First-principles data

## NbWSe$_{4}$ [No. 12], -1% biaxial strain parallel to (100)
PBE+D3(BJ) results
remark: doubtful
DOS within ~0.4 eV of E$_{F}$: 0.463 states/eV per atom

## Mo$_{6}$PtAl [No. 200]
vdW-DF2 results
remark: doubtful: it includes the strain energy of another functional's geometry
ΔH$_{f}$: -0.1 eV/atom

## Al$_{3}$AsSb$_{2}$ [No. 156], under +3% shear between [0001] and [1-100]
PET-MAD-S 1.6+D3(BJ) (machine-learned potential) results
ΔE vs. the undeformed cell: 1.966 meV atom⁻¹
shear component of the stress tensor: 0.819 GPa

## FeMnB2 [I-4m2]
MACE-MPA-0 (machine-learned potential) results
elastic stiffness c44: 246.4 GPa